Relaxed structures from a DFT study of Sn on Zn's site at the threading edge (a-type) dislocation in ZnO (P63mc)

They can include metastable forms and reference structures, such as a clean host or a free molecule. Learned potentials proposed many of the starting structures, and made any amorphous part.

The defect in the dipole's cell (O340SnZn339), relaxed in r2SCAN:
680
Lattice="27.3351 0 0 1.646 28.0585 -0.0001 0 0 10.4225" pbc="T T T"
Zn 6.3 9.136 0.001
Zn 19.927 17.148 -0.001
Zn 18.647 20.248 0.007
Zn 27.148 20.291 0.001
Zn 22.915 25.517 0.007
O 12.024 8.924 1.945
O 6.266 9.185 1.944
O 9.193 9.29 1.925
O 4.63 11.926 1.947
O 10.801 12.03 1.939
O 7.691 12.115 1.947
O 24.424 14.152 1.949
O 22.892 16.908 1.928
O 19.585 0.189 1.987
O 22.967 0.178 1.987
O 16.188 0.309 1.983
O 26.381 0.277 1.982
O 2.502 0.463 1.981
O 12.757 0.51 1.983
O 5.944 0.642 1.986
O 9.341 0.661 1.987
O 21.282 2.891 1.978
O 24.659 2.916 1.977
O 0.737 3.028 1.978
O 17.913 2.951 1.977
O 14.515 3.094 1.977
O 4.192 3.229 1.982
O 11.079 3.314 1.984
O 7.646 3.456 1.997
O 22.961 5.628 1.971
O 19.633 5.655 1.971
O 26.307 5.682 1.971
O 2.358 5.825 1.972
O 16.296 5.756 1.969
O 12.917 5.931 1.97
O 5.809 6.109 1.984
O 9.452 6.244 1.988
O 21.328 8.443 1.963
O 18.157 8.534 1.962
O 24.517 8.456 1.963
O 27.674 8.579 1.961
O 15.042 8.705 1.958
O 3.404 8.803 1.955
O 19.805 11.338 1.958
O 22.903 11.275 1.958
O 25.992 11.373 1.957
O 16.758 11.536 1.957
O 1.678 11.615 1.955
O 13.752 11.755 1.951
O 21.365 14.132 1.952
O 18.358 14.366 1.956
O 27.419 14.426 1.954
O 15.355 14.594 1.955
O 3.069 14.708 1.953
O 12.355 14.814 1.951
O 6.128 14.898 1.955
O 9.261 14.931 1.954
O 19.95 17.185 1.961
O 25.831 17.228 1.954
O 16.957 17.432 1.961
O 1.488 17.506 1.959
O 13.928 17.617 1.959
O 4.554 17.685 1.96
O 10.831 17.735 1.96
O 7.687 17.76 1.961
O 21.598 20.073 1.976
O 24.193 20.07 1.96
O 18.68 20.254 1.971
O 27.115 20.294 1.964
O 2.883 20.449 1.963
O 15.607 20.403 1.963
O 6.06 20.535 1.964
O 12.461 20.508 1.964
O 9.267 20.555 1.965
O 21.189 22.788 2.004
O 24.642 22.796 1.994
O 17.666 23.016 1.983
O 28.183 23.039 1.979
O 4.253 23.201 1.974
O 14.285 23.184 1.976
O 7.609 23.278 1.973
O 10.945 23.271 1.974
O 22.916 25.496 2.006
O 19.516 25.577 1.995
O 26.329 25.574 1.992
O 2.461 25.777 1.982
O 16.075 25.788 1.984
O 5.894 25.94 1.98
O 12.667 25.947 1.981
O 9.285 25.998 1.981
Sn 22.918 21.669 2.495
Zn 19.582 2.076 2.598
Zn 22.976 2.065 2.598
Zn 16.181 2.197 2.596
Zn 26.39 2.163 2.597
Zn 2.508 2.348 2.597
Zn 12.749 2.4 2.596
Zn 5.966 2.536 2.598
Zn 9.334 2.555 2.599
Zn 17.941 4.827 2.595
Zn 21.29 4.765 2.597
Zn 24.644 4.79 2.597
Zn 0.693 4.902 2.596
Zn 14.569 4.97 2.592
Zn 4.133 5.101 2.598
Zn 11.133 5.19 2.599
Zn 7.646 5.358 2.602
Zn 19.716 7.518 2.6
Zn 22.926 7.493 2.601
Zn 26.132 7.541 2.6
Zn 16.544 7.609 2.597
Zn 1.948 7.656 2.598
Zn 13.448 7.743 2.592
Zn 4.987 7.841 2.598
Zn 10.46 7.935 2.591
Zn 21.334 10.296 2.602
Zn 24.479 10.308 2.602
Zn 18.216 10.386 2.6
Zn 27.586 10.43 2.599
Zn 15.172 10.559 2.593
Zn 3.273 10.653 2.59
Zn 12.169 10.771 2.583
Zn 6.219 11.02 2.605
Zn 9.227 11.11 2.597
Zn 22.902 13.114 2.6
Zn 19.783 13.179 2.6
Zn 26.015 13.213 2.597
Zn 16.769 13.39 2.592
Zn 1.683 13.468 2.59
Zn 13.77 13.608 2.587
Zn 4.665 13.769 2.597
Zn 7.706 13.949 2.604
Zn 10.771 13.867 2.596
Zn 21.328 15.95 2.605
Zn 24.473 15.971 2.6
Zn 18.351 16.212 2.594
Zn 27.441 16.273 2.592
Zn 15.367 16.449 2.593
Zn 3.089 16.557 2.597
Zn 6.145 16.745 2.602
Zn 12.339 16.662 2.596
Zn 9.252 16.779 2.602
Zn 22.897 18.671 2.582
Zn 20.021 19.012 2.612
Zn 25.782 19.051 2.616
Zn 17.073 19.286 2.599
Zn 1.399 19.36 2.598
Zn 4.499 19.542 2.597
Zn 13.999 19.473 2.595
Zn 7.669 19.618 2.598
Zn 10.851 19.592 2.597
Zn 19.286 22.034 2.598
Zn 26.551 22.081 2.594
Zn 15.926 22.248 2.586
Zn 2.596 22.298 2.586
Zn 5.95 22.398 2.591
Zn 9.276 22.42 2.593
Zn 12.593 22.369 2.591
Zn 21.191 24.721 2.618
Zn 24.646 24.729 2.614
Zn 17.737 24.894 2.601
Zn 28.117 24.915 2.599
Zn 4.218 25.076 2.595
Zn 10.964 25.144 2.597
Zn 14.33 25.058 2.596
Zn 7.604 25.15 2.597
Zn 22.919 27.403 2.603
Zn 19.502 27.48 2.599
Zn 26.344 27.476 2.598
Zn 2.464 27.662 2.597
Zn 16.07 27.675 2.597
Zn 5.909 27.825 2.596
Zn 12.661 27.832 2.598
Zn 9.293 27.879 2.6
Zn 7.765 8.348 2.765
O 10.487 7.929 4.543
O 12.166 10.77 4.55
O 9.213 11.067 4.543
O 22.889 18.749 4.519
O 19.585 2.087 4.587
O 22.974 2.078 4.586
O 16.183 2.212 4.585
O 26.389 2.186 4.584
O 2.506 2.37 4.586
O 12.749 2.414 4.588
O 5.959 2.54 4.593
O 9.336 2.555 4.593
O 17.945 4.839 4.577
O 21.291 4.779 4.577
O 24.642 4.808 4.578
O 0.69 4.923 4.578
O 14.573 4.983 4.577
O 4.131 5.119 4.585
O 11.126 5.205 4.587
O 7.632 5.32 4.602
O 19.72 7.524 4.567
O 22.926 7.502 4.568
O 16.553 7.61 4.563
O 26.13 7.55 4.566
O 1.948 7.663 4.561
O 13.46 7.74 4.555
O 4.991 7.843 4.555
O 7.793 8.046 4.608
O 21.335 10.299 4.565
O 24.482 10.312 4.565
O 18.215 10.383 4.563
O 27.592 10.428 4.562
O 15.168 10.548 4.56
O 3.284 10.649 4.557
O 6.246 10.964 4.555
O 22.904 13.119 4.561
O 19.783 13.18 4.561
O 26.02 13.216 4.559
O 16.756 13.374 4.56
O 1.698 13.458 4.558
O 13.757 13.598 4.557
O 4.684 13.744 4.558
O 10.758 13.848 4.554
O 7.71 13.925 4.557
O 21.339 15.965 4.557
O 24.464 15.989 4.553
O 18.337 16.192 4.559
O 27.447 16.265 4.558
O 15.358 16.436 4.564
O 3.098 16.542 4.564
O 12.329 16.649 4.563
O 6.151 16.73 4.565
O 9.249 16.766 4.564
O 20.009 18.985 4.56
O 25.751 19.058 4.566
O 1.387 19.348 4.569
O 17.076 19.273 4.571
O 4.496 19.532 4.57
O 13.997 19.462 4.569
O 7.667 19.612 4.571
O 10.848 19.585 4.57
O 22.978 21.698 4.563
O 19.328 22.028 4.602
O 26.518 22.087 4.593
O 15.93 22.245 4.584
O 2.593 22.297 4.582
O 5.948 22.402 4.579
O 9.275 22.424 4.579
O 12.593 22.37 4.58
O 21.194 24.652 4.617
O 24.648 24.681 4.611
O 17.744 24.895 4.596
O 28.112 24.924 4.593
O 4.214 25.089 4.586
O 14.334 25.067 4.587
O 7.602 25.163 4.584
O 10.964 25.155 4.584
O 22.919 27.391 4.599
O 19.507 27.485 4.594
O 26.341 27.49 4.592
O 2.461 27.684 4.588
O 16.073 27.689 4.589
O 5.906 27.84 4.588
O 12.663 27.843 4.588
O 9.292 27.891 4.589
Zn 9.389 6.303 5.141
Zn 19.587 0.209 5.209
Zn 22.964 0.2 5.208
Zn 16.187 0.332 5.204
Zn 26.382 0.306 5.203
Zn 2.504 0.489 5.202
Zn 12.755 0.532 5.201
Zn 5.944 0.654 5.202
Zn 9.342 0.671 5.202
Zn 21.282 2.909 5.202
Zn 24.658 2.935 5.2
Zn 17.912 2.968 5.199
Zn 0.738 3.051 5.197
Zn 14.512 3.112 5.194
Zn 4.195 3.249 5.195
Zn 11.073 3.337 5.192
Zn 7.648 3.439 5.197
Zn 22.96 5.637 5.196
Zn 19.63 5.661 5.195
Zn 26.31 5.691 5.191
Zn 2.37 5.833 5.178
Zn 16.288 5.758 5.185
Zn 12.894 5.935 5.166
Zn 5.839 6.125 5.158
Zn 21.328 8.44 5.201
Zn 18.158 8.525 5.198
Zn 24.517 8.453 5.201
Zn 27.675 8.571 5.199
Zn 15.048 8.69 5.194
Zn 3.403 8.794 5.195
Zn 12.045 8.918 5.188
Zn 6.299 9.137 5.212
Zn 9.203 9.255 5.195
Zn 19.8 11.329 5.205
Zn 22.904 11.268 5.208
Zn 25.999 11.365 5.205
Zn 16.75 11.518 5.198
Zn 1.688 11.602 5.197
Zn 13.751 11.742 5.193
Zn 4.65 11.901 5.197
Zn 10.794 12.012 5.193
Zn 7.696 12.097 5.205
Zn 21.361 14.123 5.21
Zn 24.432 14.146 5.208
Zn 18.337 14.34 5.202
Zn 27.439 14.41 5.199
Zn 15.34 14.577 5.196
Zn 3.089 14.689 5.199
Zn 12.343 14.8 5.199
Zn 6.138 14.886 5.205
Zn 9.259 14.922 5.204
Zn 22.896 16.924 5.207
Zn 19.912 17.134 5.213
Zn 25.858 17.203 5.208
Zn 16.936 17.415 5.205
Zn 1.507 17.492 5.206
Zn 13.915 17.606 5.205
Zn 4.563 17.678 5.208
Zn 10.826 17.731 5.208
Zn 7.689 17.757 5.209
Zn 18.646 20.241 5.225
Zn 27.138 20.289 5.222
Zn 2.887 20.449 5.21
Zn 15.595 20.4 5.21
Zn 6.06 20.54 5.208
Zn 12.458 20.51 5.208
Zn 9.266 20.56 5.208
Zn 17.65 23.03 5.222
Zn 28.199 23.059 5.219
Zn 4.254 23.217 5.207
Zn 14.284 23.196 5.207
Zn 7.608 23.292 5.205
Zn 10.946 23.284 5.205
Zn 22.917 25.506 5.223
Zn 19.505 25.606 5.217
Zn 26.342 25.612 5.215
Zn 2.465 25.805 5.207
Zn 16.071 25.809 5.208
Zn 5.895 25.96 5.204
Zn 9.286 26.014 5.204
Zn 12.667 25.964 5.204
Zn 21.526 19.86 5.338
Zn 24.21 19.985 5.276
Zn 21.058 22.807 5.287
Zn 24.77 22.835 5.279
O 9.193 9.289 7.136
O 19.586 0.191 7.199
O 22.965 0.181 7.198
O 16.191 0.308 7.195
O 26.38 0.278 7.194
O 2.501 0.462 7.193
O 12.759 0.509 7.194
O 5.944 0.641 7.197
O 9.341 0.66 7.198
O 21.282 2.893 7.189
O 24.659 2.917 7.189
O 0.737 3.028 7.189
O 17.913 2.952 7.188
O 14.516 3.094 7.189
O 4.191 3.229 7.194
O 11.079 3.313 7.196
O 7.646 3.455 7.208
O 22.961 5.63 7.182
O 19.633 5.656 7.182
O 26.307 5.684 7.182
O 2.357 5.826 7.183
O 16.296 5.756 7.181
O 12.918 5.931 7.181
O 5.809 6.109 7.195
O 9.452 6.244 7.2
O 21.329 8.445 7.174
O 18.158 8.535 7.173
O 24.517 8.458 7.174
O 27.674 8.58 7.172
O 15.042 8.704 7.169
O 3.404 8.802 7.166
O 12.024 8.923 7.156
O 6.266 9.185 7.155
O 19.806 11.342 7.17
O 22.902 11.28 7.17
O 25.991 11.377 7.168
O 16.757 11.534 7.168
O 1.679 11.614 7.166
O 13.752 11.753 7.162
O 4.631 11.925 7.158
O 10.8 12.03 7.15
O 7.692 12.114 7.158
O 21.366 14.143 7.164
O 24.421 14.164 7.162
O 18.354 14.362 7.168
O 27.421 14.426 7.165
O 15.353 14.591 7.166
O 3.07 14.706 7.165
O 12.354 14.813 7.162
O 6.129 14.897 7.166
O 9.261 14.931 7.165
O 22.89 16.951 7.15
O 19.932 17.176 7.171
O 25.844 17.223 7.167
O 16.95 17.428 7.172
O 1.493 17.504 7.171
O 13.924 17.616 7.17
O 4.556 17.685 7.171
O 10.83 17.735 7.171
O 7.687 17.76 7.172
O 21.553 20.051 7.226
O 24.203 20.076 7.195
O 18.662 20.25 7.182
O 27.128 20.295 7.178
O 2.885 20.447 7.174
O 15.6 20.402 7.175
O 6.061 20.535 7.175
O 12.459 20.508 7.175
O 9.266 20.556 7.176
O 24.675 22.794 7.247
O 17.678 23.006 7.204
O 28.175 23.032 7.2
O 4.25 23.198 7.187
O 14.29 23.181 7.189
O 7.608 23.277 7.185
O 10.946 23.271 7.185
O 22.916 25.501 7.213
O 19.52 25.578 7.208
O 26.327 25.58 7.206
O 2.458 25.775 7.194
O 16.079 25.784 7.196
O 5.893 25.939 7.192
O 12.669 25.946 7.193
O 9.286 25.998 7.192
O 21.166 22.772 7.252
Zn 19.583 2.076 7.809
Zn 22.975 2.066 7.809
Zn 16.182 2.196 7.807
Zn 26.39 2.164 7.808
Zn 2.507 2.347 7.808
Zn 12.75 2.398 7.807
Zn 5.965 2.535 7.809
Zn 9.334 2.554 7.81
Zn 17.941 4.827 7.806
Zn 21.29 4.766 7.808
Zn 24.644 4.791 7.808
Zn 0.693 4.902 7.807
Zn 14.569 4.969 7.803
Zn 4.133 5.101 7.809
Zn 11.133 5.189 7.81
Zn 7.646 5.357 7.813
Zn 19.717 7.519 7.811
Zn 22.926 7.494 7.812
Zn 26.131 7.542 7.811
Zn 16.545 7.609 7.808
Zn 1.947 7.657 7.809
Zn 13.448 7.743 7.804
Zn 4.987 7.841 7.809
Zn 10.46 7.935 7.802
Zn 21.335 10.298 7.813
Zn 24.478 10.311 7.812
Zn 18.217 10.388 7.811
Zn 27.584 10.432 7.809
Zn 15.172 10.558 7.805
Zn 3.273 10.653 7.802
Zn 12.169 10.77 7.794
Zn 6.219 11.019 7.816
Zn 9.227 11.109 7.808
Zn 22.902 13.121 7.811
Zn 19.787 13.185 7.81
Zn 26.011 13.221 7.807
Zn 16.766 13.387 7.805
Zn 1.684 13.467 7.802
Zn 13.768 13.607 7.799
Zn 4.666 13.768 7.809
Zn 7.707 13.949 7.815
Zn 10.771 13.867 7.807
Zn 21.336 15.969 7.808
Zn 24.462 15.991 7.805
Zn 18.342 16.207 7.812
Zn 27.445 16.272 7.807
Zn 15.361 16.446 7.804
Zn 3.092 16.556 7.809
Zn 6.147 16.744 7.814
Zn 12.336 16.661 7.808
Zn 9.252 16.778 7.813
Zn 22.899 18.744 7.814
Zn 20.011 19.005 7.835
Zn 25.763 19.062 7.808
Zn 17.067 19.283 7.811
Zn 1.398 19.358 7.811
Zn 4.5 19.541 7.808
Zn 13.995 19.472 7.807
Zn 7.669 19.618 7.809
Zn 10.849 19.592 7.809
Zn 22.916 21.665 7.758
Zn 19.346 22.02 7.79
Zn 26.495 22.076 7.787
Zn 15.937 22.245 7.796
Zn 2.587 22.294 7.796
Zn 5.948 22.398 7.802
Zn 9.276 22.421 7.804
Zn 12.596 22.369 7.802
Zn 21.204 24.677 7.812
Zn 24.636 24.692 7.81
Zn 17.746 24.886 7.809
Zn 28.11 24.909 7.808
Zn 4.215 25.074 7.806
Zn 10.965 25.144 7.808
Zn 14.333 25.056 7.807
Zn 7.603 25.15 7.808
Zn 22.919 27.397 7.814
Zn 19.507 27.475 7.811
Zn 26.34 27.474 7.811
Zn 2.462 27.66 7.807
Zn 16.073 27.672 7.808
Zn 5.909 27.824 7.807
Zn 12.662 27.831 7.809
Zn 9.293 27.879 7.811
Zn 7.765 8.347 7.976
O 19.584 2.09 9.798
O 22.975 2.081 9.798
O 16.182 2.213 9.796
O 26.389 2.186 9.796
O 2.506 2.37 9.797
O 12.749 2.415 9.799
O 5.959 2.54 9.804
O 9.336 2.555 9.804
O 17.945 4.84 9.788
O 21.291 4.78 9.789
O 24.643 4.808 9.789
O 0.69 4.923 9.789
O 14.572 4.983 9.788
O 4.132 5.119 9.796
O 11.126 5.205 9.798
O 7.632 5.32 9.813
O 19.719 7.524 9.778
O 22.926 7.502 9.779
O 26.131 7.55 9.777
O 16.552 7.61 9.774
O 1.949 7.662 9.772
O 13.461 7.74 9.766
O 4.991 7.843 9.767
O 10.488 7.929 9.754
O 7.793 8.045 9.819
O 21.334 10.298 9.776
O 24.482 10.311 9.776
O 18.214 10.383 9.774
O 27.593 10.427 9.773
O 15.169 10.55 9.771
O 3.285 10.649 9.768
O 12.167 10.771 9.761
O 6.246 10.964 9.766
O 9.214 11.067 9.755
O 22.903 13.116 9.772
O 19.78 13.177 9.772
O 26.023 13.211 9.769
O 16.758 13.377 9.772
O 1.7 13.456 9.77
O 13.758 13.599 9.769
O 4.685 13.744 9.77
O 10.758 13.848 9.765
O 7.71 13.924 9.769
O 21.332 15.956 9.762
O 24.472 15.978 9.76
O 18.346 16.2 9.777
O 27.45 16.262 9.774
O 15.36 16.437 9.775
O 3.101 16.541 9.776
O 12.33 16.649 9.774
O 6.152 16.73 9.776
O 9.25 16.766 9.776
O 22.9 18.726 9.762
O 20.025 19.004 9.796
O 25.771 19.053 9.776
O 1.397 19.347 9.784
O 17.079 19.274 9.786
O 4.5 19.532 9.781
O 13.998 19.462 9.782
O 7.669 19.611 9.782
O 10.849 19.585 9.782
O 19.333 22.029 9.816
O 26.509 22.08 9.811
O 15.932 22.246 9.796
O 2.592 22.298 9.794
O 5.948 22.402 9.79
O 9.275 22.424 9.79
O 12.594 22.37 9.791
O 21.197 24.671 9.826
O 24.641 24.69 9.824
O 17.744 24.899 9.807
O 28.11 24.926 9.804
O 4.214 25.09 9.796
O 14.333 25.068 9.798
O 7.602 25.163 9.795
O 10.964 25.155 9.795
O 22.919 27.399 9.812
O 19.506 27.488 9.807
O 26.34 27.49 9.806
O 2.461 27.684 9.799
O 16.072 27.69 9.8
O 5.906 27.841 9.799
O 12.663 27.843 9.799
O 9.292 27.892 9.8
O 22.92 21.67 9.912
Zn 19.585 0.212 10.418
Zn 22.965 0.204 10.418
Zn 16.185 0.333 10.413
Zn 26.383 0.306 10.413
Zn 2.504 0.489 10.412
Zn 12.755 0.532 10.412
Zn 5.944 0.654 10.413
Zn 9.342 0.671 10.413
Zn 21.282 2.91 10.413
Zn 24.659 2.936 10.411
Zn 17.911 2.969 10.41
Zn 0.739 3.051 10.408
Zn 14.512 3.113 10.405
Zn 4.195 3.249 10.406
Zn 11.073 3.337 10.403
Zn 7.648 3.439 10.408
Zn 22.961 5.637 10.407
Zn 19.63 5.661 10.406
Zn 26.31 5.691 10.402
Zn 2.371 5.833 10.389
Zn 16.288 5.759 10.396
Zn 12.894 5.936 10.377
Zn 5.839 6.125 10.369
Zn 9.389 6.303 10.352
Zn 21.328 8.439 10.412
Zn 18.158 8.525 10.41
Zn 24.517 8.452 10.412
Zn 27.675 8.569 10.41
Zn 15.048 8.691 10.405
Zn 3.403 8.793 10.407
Zn 12.045 8.918 10.4
Zn 9.204 9.255 10.407
Zn 19.8 11.327 10.416
Zn 22.904 11.266 10.418
Zn 26 11.361 10.415
Zn 16.751 11.52 10.41
Zn 1.688 11.601 10.409
Zn 13.751 11.742 10.405
Zn 4.65 11.9 10.408
Zn 10.795 12.012 10.405
Zn 7.697 12.097 10.416
Zn 21.359 14.118 10.419
Zn 24.434 14.139 10.417
Zn 18.34 14.344 10.412
Zn 27.439 14.407 10.409
Zn 15.34 14.578 10.408
Zn 3.09 14.689 10.41
Zn 12.343 14.8 10.411
Zn 6.138 14.886 10.416
Zn 9.26 14.922 10.416
Zn 22.895 16.904 10.402
Zn 25.856 17.199 10.413
Zn 16.939 17.416 10.416
Zn 1.509 17.49 10.416
Zn 13.916 17.605 10.416
Zn 4.565 17.678 10.419
Zn 10.827 17.731 10.419
Zn 7.69 17.758 10.42
Zn 21.561 19.972 10.415
Zn 24.225 20.003 10.393
Zn 15.595 20.401 10.42
Zn 2.894 20.451 10.42
Zn 6.063 20.541 10.42
Zn 12.458 20.51 10.42
Zn 9.267 20.561 10.42
Zn 21.105 22.798 10.372
Zn 24.727 22.817 10.368
Zn 17.658 23.03 10.416
Zn 28.191 23.058 10.414
Zn 4.253 23.218 10.415
Zn 14.285 23.197 10.416
Zn 7.609 23.292 10.416
Zn 10.946 23.284 10.416
Zn 19.506 25.605 10.42
Zn 26.338 25.609 10.418
Zn 2.463 25.805 10.416
Zn 16.071 25.81 10.417
Zn 5.895 25.96 10.415
Zn 9.286 26.014 10.415
Zn 12.667 25.964 10.415
